{"compound": "Pca2_1 HfO2 (001) slab in vacuum (8 cation layers)", "system": "polar axis ∥ c, 2 (O → 2 F)/26 Å² on each face, +/− faces defined by as-cut P", "method": "LDA on r²SCAN+rVV10 geometries", "remark": "not checked against measurements", "energy of the crystal that it was cut from relative to the bulk monoclinic (P21/c) phase [meV per cation]": 48.6}